Simulation summary

| Crystal | System | Method | Effective coordination number of beryllium | Mean bond length around Be [Å] | Effective coordination number of zirconium | Mean bond length around Zr [Å] | Effective coordination number of oxygen | Mean bond length around O [Å] |
|---|---|---|---|---|---|---|---|---|
| Be-doped polar orthorhombic ZrO2 (Pca2₁) with Be on 3.12% of cation sites and charge-compensating vacancies on 1.56% of O sites | clamped to the polar phase's (111) plane at -2% biaxial strain, in its own lowest orientation, one quasi-random Zr31BeO63 cell | r²SCAN+rVV10 | 3.0 | 1.564 | 6.7 | 2.128 | 3.3 | 2.101 |